| crystal | space group | case | theory | result |
|---|---|---|---|---|
| ytterbium copper germanide YbCu₂Ge₂ | I4/mmm | - | r2SCAN meta-GGA | field gradient Vzz (Cu) -0.34 ×10²¹ V/m²; field gradient's asymmetry (Cu) 0.00; quadrupole coupling size (Cu) 1.79 MHz; highest NQR line (Cu) 0.897 MHz; field gradient Vzz (Ge) 5.50 ×10²¹ V/m²; field gradient's asymmetry (Ge) 0.00 |
| potassium germanium bromide | Pna2₁ | - | r2SCAN+rVV10 | volume 32.1 Å³ per atom |
| intermetallic ScMgAgAu | F4̄3m | 197Au Mössbauer effect | r2SCAN meta-GGA | quadrupole splitting (Au) 0.00 mm/s |
| intermetallic La₃Ru₄Ga₄ | I4̄3m | - | r2SCAN meta-GGA | plasma frequency 2.49 eV; rms Fermi velocity 2.66 ×10⁵ m/s; resistivity times mean free path 22.6 ×10⁻¹⁶ Ω m² |
| intermetallic ThNi₂ | P6/mmm | - | r2SCAN meta-GGA | unscreened plasma energy of free electrons 4.61 eV; least unscreened plasma energy over polarisations 4.55 eV; lowest plasmon 13.23 eV; plasmonic quality −ε1/ε2 at 633 nm 0.16; sunlight absorbed by an opaque piece 39 %; daylight through a 10 nm film 20 % |
| intermetallic Au₂HfAl | Fm3̄m | - | r2SCAN meta-GGA | volume 17.8 Å³ per atom |
| MgNi15Ge4 | P4/mmm | - | r2SCAN meta-GGA | magnetisation 0.13 T; spin polarisation at Fermi level -62 % |
| niobium ruthenium boride Nb₂RuB₂ | P4/mbm | 99Ru Mössbauer effect | r2SCAN meta-GGA | isomer shift against Ru metal (Ru) -0.02 mm/s; quadrupole coupling (Ru) 0.11 mm/s; field gradient Vzz (Ru) 1.42 ×10²¹ V/m²; field gradient's asymmetry (Ru) 0.00 |